Computed values

[DD-RSH-CAM] GaAl3P4 (P-43m), interstitial Si, an ordered alloy (remark: a lower state may be missing; the guest may have taken a host atom's site; a further charge may be stable; this method missed its lab check): maximum stable charge state, q_max = 4 e
[r2SCAN+rVV10 with HSE06 band edges] Mg3CdTe4 (P-43m), W(Mg), alloy with ordered site occupancies (remark: a further charge may be stable): maximum stable charge state, q_max = 2 e, q_min (lowest stable charge state) = -1 e
[DD-RSH-CAM] ordered Ga₀.₅Al₀.₅Sb (P-4m2, tetragonal), bismuth substitutional on aluminum, chemically ordered alloy (remark: a charge may not be stable): maximum stable charge state, q_max = 2 e
[r2SCAN with HSE06 band edges] InAlP2 (P-4m2), W(In) (remark: a charge may not be stable): maximum stable charge state, q_max = 2 e
[r2SCAN with HSE06 band edges] luzonite Ga3AlAs4 (P-43m), Be on Ga's site, an ordered alloy (remark: this method missed its lab check): maximum stable charge state, q_max = 0.00 e, q_min (lowest stable charge state) = -1 e
[r2SCAN+rVV10 with HSE06 band edges] As2Se3 (C2/m), interstitial Pt (remark: a lower state may be missing; a charge may not be stable; a further charge may be stable; this method missed its lab check): maximum stable charge state, q_max = 4 e
[HSE06] tetragonal BaTiO3, Gd(Ti) (remark: the perfect host is probably unstable at 0 K; not checked against measurements): maximum stable charge state, q_max = 1 e, q_min (lowest stable charge state) = -1 e
[HSE06] HfZrO4 (P-1), Li on Zr's site, an ordered alloy: maximum stable charge state, q_max = 1 e, q_min (lowest stable charge state) = -3 e
[HSE06] MgZn7Se8 (F-43m), Si(Mg), alloy with ordered site occupancies (remark: a further charge may be stable): maximum stable charge state, q_max = 2 e, q_min (lowest stable charge state) = 0.00 e
[HSE06] Si2CN4 (Aea2), Ru(C) (remark: a charge may not be stable; a further charge may be stable; the carriers may be the host's own): maximum stable charge state, q_max = 2 e
[r2SCAN+rVV10 with HSE06 band edges] rock-salt PbSe (Fm-3m), Ta(i) (remark: a lower state may be missing; a further charge may be stable; this method missed its lab check): maximum stable charge state, q_max = 5 e, q_min (lowest stable charge state) = 3 e
[DD-RSH-CAM] tellurantimony (Sb2Te3), Br(Te), 3a site, CN = 6 (Sb), d_avg = 3.17 Å (remark: this method missed its lab check): maximum stable charge state, q_max = 1 e, q_min (lowest stable charge state) = 0.00 e